DFT results

* bare copper(111), reaction Ru(tmm)(CO)3 → Ru(tmm)(CO)2* + CO* (Ru(tmm)(CO)3 = tricarbonyl(trimethylenemethane)ruthenium) at a full inhibitor layer of butanethiol (bound by BuSH → C4H9S* + ½ H2; 6.1 per nm²), less one molecule per cell,, 1.48 nm² supercell: rev-vdW-DF2//r2SCAN+rVV10 (remark: not checked against measurements; the inhibitors move aside, over an unknown barrier) reaction energy to the adsorbed products, relative to the separated reactants 2.59 eV
* gaseous ZnEt(NEt2)⁺, doublet, cation of: (diethylamido)(ethyl)zinc: ωB97X-D3(BJ) Hirshfeld atomic charge of Zn 0.58 e, net Hirshfeld charge on the Et ligand -0.08 e, net charge on the diethylamido moiety from Hirshfeld population analysis 0.50 e, unpaired spin population on zinc from Hirshfeld analysis 0.04, Hirshfeld ρ_spin(C₂H₅) -0.01, Hirshfeld spin on the diethylamide ligand 0.96
* zinc-blende InP (F-43m), F on P's site: r2SCAN+rVV10 fluorine Bader net charge at a total defect charge of +2 -0.81 e, fluorine Bader net charge at a total defect charge of 0 -0.84 e
* the gas-phase reaction Mn(EtCp)2 + H2O → Mn(EtCp)(OH) + EtCpH: PBE0-D3(BJ) (remark: not checked against measurements; a ground state's spin is unsure; the products need a change of spin; the barrier from the reactants' complex may be much higher) Δ‡H (one step, 298 K, from separated reactants) 144.8 kJ mol⁻¹, S(TS) − ΣS(separated reactants) at 298 K and 1 bar, one step -139 J/(mol K)
* magnesium oxide (MgO), F-B pair (F_{O}–B_{Mg}), charge +1, Cs symmetry, local vibrational mode: the 2nd highest of 3: HSE06 at r2SCAN's lattice (remark: its lab check passed, but had no case like this) harmonic vibrational wavenumber 791 cm⁻¹
* amorphous HfO2 with 6.7 OH/nm², reaction O-H* + HfCp2Cl2 → O-Hf(C5H5)2Cl* + HCl (HfCp2Cl2 = dichlorobis(cyclopentadienyl)hafnium), 1.19 nm² slab cell, gas phase at 10 Pa: transition-state theory on HSE06-D3(BJ)//r2SCAN+rVV10 (remark: r2SCAN+rVV10 missed its lab check on sticking probabilities; one patch of a glass that a learned potential made) lg(r_net / s⁻¹) per site, competing pathways excluded, T = 150 °C 2.6, lg(r_net / s⁻¹) per site, competing pathways excluded, T = 250 °C 4.0, lg(r_net / s⁻¹) per site, competing pathways excluded, T = 350 °C 4.0, lg(r_net / s⁻¹) per site, competing pathways excluded, T = 450 °C 4.0
* low-density non-crystalline InGaZnO4 (mass density 5.24 g/cm³), O atom (bonded to 1 In, 1 Ga and 1 Zn at 1.86 to 2.17 Å), pristine, quenched model 4: r2SCAN with semicore states (remark: such values missed their lab check; a learned potential made the glass) C_Q(¹⁷O) 6.11 MHz
* freestanding monolayer h-BN with Sn substituted at the N site: HSE06 (remark: such sites, shapes and spins missed their lab check) N_↑ − N_↓ (q = +1) 0.0 μ_B, shortest Sn–B bond length, charge state +1 2.28 Å, net Bader charge of Sn in the +1 charge state 0.63 e, N_↑ − N_↓ (q = 0) 1 μ_B, shortest Sn–B bond length, charge state 0 2.27 Å, net Bader charge of Sn in the 0 charge state 0.27 e
* bare Ir(111), Co atom (in C6H5CoO; bonded to 6 C, and to 3 Ir of the surface) of the adsorbed product of the step CoCp(CO)2 → Co(C5H5)(CO)* + CO*, coverage 0.98 per nm²: r2SCAN on r2SCAN+rVV10 geometries (remark: the product may have lower forms) Co Bader charge (ground state) 0.56 e, net Bader charge of the core-ionized cobalt atom, core-hole charge included 0.41 e, adsorbate Bader electron gain in the core-hole state (overstates charge transfer) 1.09
* vitreous MgSiO3, reaction Mg-O + H2O → Mg-OH + H-O of one molecule with one Mg-O bond, one site picked for a low TS, d(Mg–O) = 1.91 Å, CN(attacked Mg) = 5 O, CN(leaving O) = 1 Si + 2 Mg, angles to the bond at O = 88°, 170°: transition-state theory on r2SCAN+rVV10 (remark: not checked against measurements; a learned potential made the glass; other bonds change too; may be several orders of magnitude too high; the search is unsure in glasses with a metal; includes the molecule's move from another atom, where it may react more easily; the attacked bond doesn't fully break; no tunnelling or back reaction) log10 rate coefficient (s⁻¹, molecule already at the bond, 25 °C) 3.7
* tungsten disilicide (WSi2) (I4/mmm, #139), glide on (110) with slip vector 1/2[1-11], glide-plane interlayer distance 2.26 Å, biaxially stretched by 2% parallel to the slip plane: RPBE on r2SCAN geometries (remark: not checked against measurements) γ_usf, relaxed parallel as well as perpendicular to the slip plane 1797 mJ/m²
* bare ruthenium(0001), reaction Hf(NEtMe)4 → C12H31HfN4* + H* (by C-H scission; Hf(NEtMe)4 = tetrakis(ethylmethylamido)hafnium) at a full inhibitor layer of pyridine (bound by pyridine → pyridine*; 2.5 per nm²), 1.57 nm² slab cell, gas phase at 10 Pa: transition-state theory on rev-vdW-DF2//r2SCAN+rVV10 (remark: not checked against measurements; assumes that the H is carried off; the inhibitors move aside, over an unknown barrier; with estimated vibrations) lg(r_net / s⁻¹) per site, competing pathways excluded, T = 150 °C -8.8, lg(r_net / s⁻¹) per site, competing pathways excluded, T = 250 °C -8.4, lg(r_net / s⁻¹) per site, competing pathways excluded, T = 350 °C -8.1
* low-cristobalite SiO2 (101) facet terminated by single silanols at 4.9/nm², C atom (in CH3; bonded to 3 H, and to Si of the surface) of reacted GaMe (split into GaHO (with OH from the slab, with no bond to the surface) and CH3 (on Si)), at a coverage of 0.61/nm²: r2SCAN ΔSCF on r2SCAN+rVV10 geometries (remark: not checked against measurements; other products may be lower) core-level C 1s binding-energy shift (relative to C bonded to 3 H and Ga in gaseous GaMe) 0.48 eV, initial-state part of the C 1s shift (relative to C bonded to 3 H and Ga in gaseous GaMe) 0.98 eV, final-state (screening) part of the C 1s shift (relative to C bonded to 3 H and Ga in gaseous GaMe) -0.50 eV
* gas-phase DEA reaction SnCl2(NH3) + e⁻ → SnCl(NH3) + Cl⁻: ωB97M-V//ωB97X-D3(BJ) (remark: not checked against measurements) 0 K thermochemical threshold energy 0.58 eV
* pseudomorphic Mg on W(100), 3 monolayers: r2SCAN+rVV10 (remark: the slab's magnetism may be an artefact) work function (WF) 3.62 eV, shortest interfacial bond length to substrate W 2.85 Å, layer-resolved Hirshfeld spin moment per atom of the top layer, absolute value 0.00 μ_B
* transition state of the gas-phase oxidative addition Ir(acac) + H2O → IrH(acac)(OH), singlet path; acac: acetylacetonate: ωB97X-D3(BJ) length of the O-H bond being cleaved 1.35 Å, Mayer bond order of the scissile oxygen–hydrogen bond 0.34, interatomic distance R(Ir-O) of the incipient bond 2.07 Å, Mayer bond order (MBO) of the Ir–O bond being formed 0.59, interatomic distance R(Ir-H) of the incipient bond 1.62 Å, Mayer bond order (MBO) of the Ir–H bond being formed 0.70